Simulation summary

When a (10-10) surface slab of PdGdSb (thickness ≈ 8 Å, Au substituted for the outermost Pd) is calculated with LDA+U, the density of states within about 0.2 eV of the Fermi energy is 0.410 states/eV per atom, the spin polarization near the Fermi level is 7.97 % and the max. atomic spin moment ms is 6.965 μ_B.
We ran r2SCAN on Zn2CuAg (space group R-3m) and found that its density of states within about 0.2 eV of the Fermi energy is 0.255 states/eV per atom and its mean Fermi velocity ⟨vF⟩ is 11.73 10⁵ m/s.
When a (100) surface slab of GaIr2CaSi (thickness: approx. 8 Å, indexing: ordered cell) is calculated with PBEsol, the density of states within about 0.2 eV of the Fermi energy is 0.445 states/eV per atom.
When a (010) surface slab of GaIn2Mg3 (~14 Å thick ({110} of the parent tetragonal lattice), outermost Ga replaced by Ge) is calculated with HISS (remark: doubtful), the density of states within about 0.2 eV of the Fermi energy is 0.313 states/eV per atom.
We ran HISS on the (11-20) surface of Sc3C (space group R-3m) (6.5 Å film) and found that its density of states within about 0.2 eV of the Fermi energy is 0.445 states/eV per atom.
We ran AM05 on WCu4Al3 (space group P4/mmm) and found that its density of states within about 0.2 eV of the Fermi energy is 0.246 states/eV per atom.
When a (110) surface slab of Rh8Ti (roughly 11 Å in thickness, corresponding to a {100} face of the cubic parent) is calculated with vdW-DF2, the density of states within about 0.2 eV of the Fermi energy is 1.370 states/eV per atom.
When a (11-20) slab of Al6Cu3Co (space group P3m1) (8.1 Å thick) is calculated with r2SCAN+rVV10, the density of states within about 0.2 eV of the Fermi energy is 0.306 states/eV per atom.
We ran PBEsol on a (001) film of MgY2Se3 (about 9 Å thick (on the ordered crystal's own axes), with Dy for the outermost Y) (remark: doubtful) and found that its density of states within about 0.2 eV of the Fermi energy is 2.607 states/eV per atom.
When a (100) slab of Bi2NbCaO8 (space group Cmmm) (10.4 Å thick) is calculated with BLYP, the density of states within about 0.2 eV of the Fermi energy is 0.284 states/eV per atom.
When InAg3Mg2 (space group P-3m1) is calculated with vdW-DF-cx, the density of states within about 0.2 eV of the Fermi energy is 0.235 states/eV per atom.
We ran PBEsol+SOC on a (0001) film of Ru4Co (about 11 Å thick ({111} on the underlying cubic axes)) and found that its density of states within about 0.2 eV of the Fermi energy is 1.436 states/eV per atom, its max. atomic spin moment ms is 1.117 μ_B and its largest single-atom μ_orb (magnitude) is 0.076 μ_B.
When a (001) slab of Mo2Nb (space group I4/mmm) (14.3 Å thick) is calculated with r2SCAN, the density of states within about 0.2 eV of the Fermi energy is 1.118 states/eV per atom.
We ran r2SCAN on a (10-10) slab of BiMg5 (space group P-62m) (14.4 Å thick) and found that its density of states within about 0.2 eV of the Fermi energy is 0.494 states/eV per atom.
When a (10-10) slab of In3NiLa3Ge2 (space group P-62m) (6.5 Å thick) is calculated with optB88-vdW, the density of states within about 0.2 eV of the Fermi energy is 0.544 states/eV per atom.
When a (100) slab of Bi4Y5Se (space group I4/m) (4.8 Å thick) is calculated with r2SCAN, the density of states within about 0.2 eV of the Fermi energy is 0.542 states/eV per atom.